Computed values

triclinic Ta6Ru7 (P-1) was studied in DFT-r2SCAN, where its magnetization M equals 0.00 μB per atom.
Within DFT-r2SCAN, monoclinic Rb2Sc12Ge3S12 (C2/m) is found to have an incompressibility of 61 GPa.
Within r2SCAN+rVV10, orthorhombic copper tantalum telluride (Cu3TaTe4) (Fmm2) is found to have a G of 24 GPa and a tensile modulus of 60 GPa.
Within r2SCAN+D4, Y2C electride (R-3m) is found to have a G of 33 GPa and a tensile modulus of 85 GPa.
Within DFT-r2SCAN, the (1 0 0) monoclinic CsAlTe2 surface (C2/c) is found to have a surface energy σ of 0.18 J m-2.
rhombohedral Sn3Ta2S4 (R-3m) was studied in vdW-DF3-opt2, where its atomic volume equals 21.6 Å³/atom.
Within DFT-HSE06, tetragonal In2GaAlSb4 (I-4) is found to have a magnetization M of 0.00 μB per atom.
Within DFT-r2SCAN, trigonal KTh2Te2Se (P-3m1) is found to have a magnetization M of 0.00 μB per atom.
Within DFT (LDA), Pd7In (Fm-3m) (elements: metals) is found to have a minimum site-exchange energy of two unlike atoms of -0.03 eV.
Within DFT-HSE06, rhombohedral Ca3Ta4O13 (R3m) is found to have an atomic volume of 14.2 Å³/atom.
tetragonal RbNi14Cu7Zn5Te2 (P4mm) was studied in DFT-r2SCAN, where its incompressibility equals 91 GPa.
Within DFT-r2SCAN, orthorhombic Ba4Sc3TcO12 (Cmmm) is found to have a crystal density of 5.75 g/cc, an energy relative to competing phases of -53 meV atom⁻¹ and an E_coh of 6.13 eV per atom.